Simulation summary

r2SCAN meta-GGA predicts that orthorhombic NdMn6Sn6 [#71] has an electronic density of states at the Fermi level N(EF) of 0.60 per eV per atom. r2SCAN meta-GGA predicts that tetragonal La2Au4InAl3 [#115] has a Re(ε) at 633 nm of -4.4 and an imaginary part of the dielectric constant at a wavelength of 633 nm of 17. r2SCAN+U predicts that Fe3O2(BO3) [P2/m] has a Curie-Weiss temperature θCW of -141 K. r2SCAN meta-GGA predicts that ScHf3N2 [P-3m1] has a stiffness matrix element C11 of 320 GPa, a stiffness matrix element C12 of 47.7 GPa, a stiffness matrix element C13 of 93.9 GPa, a stiffness matrix element C33 of 316 GPa, a stiffness matrix element C44 of 44.6 GPa and a stiffness matrix element C14 of 35.0 GPa. r2SCAN+rVV10 predicts that RbCuTeSe3 [P21/m] has a number of 5p electrons per tellurium atom in filled states of 3.2, a number of 4p electrons per selenium atom in filled states of 4.7 and a Se 4p-band center vs. EF (occupied states) of -3.30 eV. r2SCAN+rVV10 shifted to the HSE06 gap gives rhombohedral Rb4ZnBi2 [#166] a refractive index for 589 nm light polarised normal to the c axis of 2.61 and a refractive index for 589 nm light polarised parallel to the c-axis of 4.18. r2SCAN meta-GGA predicts that orthorhombic SrCl2·H2O [#62] has a hull distance of 0.0 meV atom⁻¹, a cohesion energy of 3.95 eV/atom and a theoretical density of 2.92 g/cc. r2SCAN+U predicts that monoclinic BaCoWO6 [#5] has a heat of formation of -2.09 eV/atom. r2SCAN meta-GGA predicts that trigonal KGaGeO4 [#159] has an average Bader volume per K atom of 20.2 Å³, an average Bader volume per Ga atom of 8.9 Å³, an average Bader volume per Ge atom of 7.9 Å³ and an average Bader volume per O atom of 17.5 Å³. r2SCAN + spin-orbit coupling gives rhombohedral Ag3In3SnS8 [#166] a valence-band spin splitting Δv of 0.00 meV, a valence-band spin-splitting strength αv of 0.00 eV Å, a conduction-electron spin splitting of 0.00 meV and a spin-splitting parameter α of the conduction band of 0.00 eV Å. r2SCAN meta-GGA predicts that hexagonal Ti4GaC2Sb [#187] has a width of the hyperbolic frequency range of 0.00 eV and an absorptive part ε2 of the interband dielectric function averaged from 800 to 2500 nm of 40. r2SCAN+rVV10 predicts that trigonal CsCeTeSe [#164] has an in-plane (ab) electron effective mass of 13 m₀. r2SCAN meta-GGA gives SrTi2F11 [P-1] a heat of formation of -3.49 eV/atom. r2SCAN + spin-orbit coupling predicts that trigonal Rb2SeO3 [#150] has a valence-band spin splitting Δv of 0.00 meV and a conduction-electron spin splitting of 0.00 meV. r2SCAN meta-GGA predicts that tetragonal Hf4GeSi [#124] (remark: metallic, and in good metals electrons carry most of the heat) has a bulk modulus divided by modulus of rigidity of 1.38, a longitudinal acoustic velocity of 4.87 km s⁻¹, a transverse sound velocity of 2.96 km s⁻¹, an average sound speed v_avg of 3.27 km s⁻¹, a Debye characteristic temperature of 365 K and a κph,min of 0.85 W/mK. HSE06 hybrid DFT gives trigonal W2TeSe2S [#156] a theoretical E_gap of 0.19 eV. r2SCAN meta-GGA predicts that rhombohedral Ba2Au6SnSi [#166] has a product of resistivity and electron mean free path along the least favourable axis of 21.6 ×10⁻¹⁶ Ω m². r2SCAN meta-GGA gives triclinic CoTi5Se10 [#2] a largest local spin moment inside an integration sphere of 1.87 μB. r2SCAN meta-GGA gives trigonal Rh2Pt [#164] a V/N of 14.3 Å³/atom. r2SCAN meta-GGA gives trigonal BaCaAg2Au2 [#164] an ωp of 4.18 eV, an rms electron group velocity at EF of 7.62 ×10⁵ m/s, a bulk resistivity × electron mean free path of 22.3 ×10⁻¹⁶ Ω m², a minimum plasma energy ħω_p of 2.92 eV, a maximum Drude plasma frequency of 4.68 eV and a best-axis ρλ of 18.0 ×10⁻¹⁶ Ω m². r2SCAN+U+rVV10 gives triclinic CuFeBr2Cl2 [#1] a hole effective mass along a direction 16° from [110] of 6.8 m₀, a hole effective mass along a direction 15° from [1−10] of 7.4 m₀ and a hole effective mass at 8° from the c* axis of 14 m₀. r2SCAN meta-GGA predicts that Ru4O3F9 [P1] has a magnetization M of 0.00 μ_B/atom. r2SCAN meta-GGA predicts that monoclinic KNaMoO4 [#11] has a V/N of 17.9 Å³/atom. r2SCAN meta-GGA gives BaCoZn2Ga [P4/mmm] a product of resistivity and electron mean free path along the least favourable axis of 64.2 ×10⁻¹⁶ Ω m². HSE06 hybrid DFT predicts that tetragonal BaLaBiCuO5 [#99] has a theoretical E_gap of 1.56 eV. r2SCAN+rVV10 gives monoclinic C2H8AgClN2O4 [#14] an electron band mass of 1.60 m₀. r2SCAN meta-GGA gives monoclinic Y6BiAs3S2 [#12] a product of resistivity and electron mean free path along the least favourable axis of 26.2 ×10⁻¹⁶ Ω m². r2SCAN meta-GGA predicts that SrCdGa3 [I-4m2] has a product of resistivity and electron mean free path along the least favourable axis of 30.5 ×10⁻¹⁶ Ω m². r2SCAN meta-GGA predicts that orthorhombic GdNiAl2 [#63] has a width of the hyperbolic frequency range of 0.00 eV and an absorptive part ε2 of the interband dielectric function averaged from 800 to 2500 nm of 27. r2SCAN+U gives triclinic Mn3(P2O7)2 [#1] a theoretical min. direct gap of 0.53 eV. r2SCAN meta-GGA gives hexagonal RbGa3(SeO3)2F6 [#186] an electron effective mass for density of states calculations of 10 m₀, a conduction band effective density of states Nc at 300 K of 8.5e+20 per cm³, an energy difference between the first and second conduction bands of 0.00 eV, a mh of 14 m₀, a hole density-of-states effective mass of 10 m₀ and an effective DOS Nv (T = 300 K) of 8e+20 per cm³. r2SCAN meta-GGA gives tetragonal LaZn2Ge2 [#139] a V/N of 19.9 Å³/atom.